## bare, unpassivated (100) MgO, surface Mg atom (bonded to 5 O, and to F of the adsorbate; 0.2 Å above the adsorbate-free surface's top heavy atom) beside reacted HF (split into F (on Mg) and H (on O)), coverage 0.71 per nm²
PBEsol ΔSCF on r2SCAN+rVV10 geometries results
remark: its lab check passed, but had no case like this; its calibration, in a metal, may not carry over; other products may be lower
Mg 2p3/2 core ionization energy (relative to the vacuum level of the surface with no adsorbate, calibrated using one experimental peak): 53.62 eV

## a-In–Ga–Zn–O with cation ratio In:Ga:Zn = 2:1:1, O atom (bonded to 3 In and 1 Zn; 3.25 Å from the defect) at an O vacancy holding one H (charge -1; as H on metal; the missing O was bonded to 4 In; nearest metals In at 1.9 Å, In at 2.4 Å, In at 2.7 Å, In at 2.9 Å and In at 3.5 Å)
r2SCAN meta-GGA results
remark: not checked against measurements; a learned potential made the glass; it may ionize in a larger cell; metals trap two of the electrons, and in HSE06 such forms are almost never as stable as charge +1; without the cell's charged background, about 0.2 eV higher per unit of positive charge; with the core hole its sign may differ
initial-state O 1s core-level binding energy shift relative to the O average in the defect-free film: 0.31 eV
initial-state ΔBE(O 1s) vs. the same atom without the defect: 0.05 eV